Al7BN8 [Cm], Si_i, an ordered alloy | DD-RSH-CAM | d_min(Si–N), q = +2 1.75 Å | d_min(Si–N), q = +1 1.76 Å | d_min(Si–N), q = 0 1.77 Å | d_min(Si–N), q = -1 1.79 Å | d_min(Si–B), q = -2 1.81 Å | d_min(Si–B), q = -3 1.78 Å